DFT results

| Formula | Symmetry | System | Method | Remark | Highest zone-center phonon [cm⁻¹] |
|---|---|---|---|---|---|
| Zn3Ru3Sc6BC2 | C2/m | - | PET-OMat-S (machine-learned potential) | without LO-TO splitting | 825 |
| SrMnCdP | P4/nmm | - | PET-OMat-S (machine-learned potential) | without LO-TO splitting | 338 |
| Ni2CuAl | P4/mmm | - | DFT-PBEsol | without LO-TO splitting | 331 |
| ZrCoO3 | R-3 | - | MACE-MPA-0 (machine-learned potential) | without LO-TO splitting | 619 |
| Hg2Pb2S3Te | R3m | - | SevenNet-l3i5 (machine-learned potential) | without LO-TO splitting | 233 |
| MoPbF6 | R-3 | - | CHGNet 0.3.0 (machine-learned potential) | without LO-TO splitting | 527 |
| CSi7 | P-4m2 | - | DFT-PBEsol | without LO-TO splitting | 569 |
| La4SbP2Te | P2/m | - | DFT-HSE06 | without LO-TO splitting | 250 |
| Ca2SrN2 | P-3m1 | - | WC | without LO-TO splitting | 401 |
| RuSb4 | C2221 | - | SevenNet-l3i5 (machine-learned potential) | without LO-TO splitting | 208 |
| Ti2Co3Mg2 | R3m | - | EAM (force field) | doubtful: it relaxed to a cell whose proportions differ from the given one's by over 8%; without LO-TO splitting | 308 |
| PbRbTe2 | I4/mcm | - | PET-OMat-S (machine-learned potential) | without LO-TO splitting | 114 |
| Bi3AuPd4Ba2 | P-4m2 | - | SevenNet-l3i5 (machine-learned potential) | without LO-TO splitting | 125 |
| InZnPTe | R3m | - | DFT-r2SCAN | without LO-TO splitting | 323 |
| Zn2HgMg2Se5 | R3m | - | SevenNet-l3i5 (machine-learned potential) | without LO-TO splitting | 298 |
| Sn2Pb2STe3 | P4/mmm | - | PET-OMAD-S (machine-learned potential) | without LO-TO splitting | 191 |
| C22H14N2 | P21/c | - | rVV10 | without LO-TO splitting | 3434 |
| α-KrF2 | - | pressure: 1 GPa | HSE06+D3 | without LO-TO splitting | 528 |
| C10H8I2N2Pt | C2/c | - | rVV10 | without LO-TO splitting | 3122 |
| SiHBr3 | P63 | - | r²SCAN+D3(BJ) | without LO-TO splitting | 2317 |
| Sn2TiMnLa | I-4m2 | - | DFT (LDA) | doubtful; without LO-TO splitting | 271 |
| Ni2Co3AgTa2 | Cmmm | - | DFT-PBEsol | without LO-TO splitting | 279 |
| Ga4CoRu3La2 | P-4m2 | - | DFT-HSE06 | without LO-TO splitting | 283 |
| NbAg3SeTe3 | R3m | - | DFT-r2SCAN | without LO-TO splitting | 279 |
| MnB2 | P6/mmm | - | DFT-r2SCAN | not the ground state; doubtful; without LO-TO splitting | 627 |
| C30H10F6N2O4S2 | P21/c | pressure: 2 GPa | r²SCAN+D3(BJ) | without LO-TO splitting | 3263 |
| AgIn5 | I4/mcm | - | DFT-PBEsol | without LO-TO splitting | 139 |
| CaCuAl4Ge2 | R-3m | - | PET-OMat-S (machine-learned potential) | without LO-TO splitting | 293 |
| Al3GaSc2 | R-3m | - | DFT-HSE06 | without LO-TO splitting | 453 |
| NbNi2Si2 | I4/mmm | - | SevenNet-l3i5 (machine-learned potential) | without LO-TO splitting | 590 |
| Ga4PdCa | Cmcm | - | PET-OMat-S (machine-learned potential) | without LO-TO splitting | 221 |
| OsPbF6 | R-3 | - | DFT-PBEsol | without LO-TO splitting | 606 |